Calculated properties

Calculations on the (010) surface of CuGaSSe (space group Cc) (3.8 Å film) with GGA-PBE yield a conduction band minimum below the vacuum level of 3.56 eV.